DFT results

Q: What does ωB97X-D3(BJ) give for gaseous CoI⁺ (quartet, cation of: cobalt monoiodide)?
A: The d(Co–I) is 2.363 angstrom.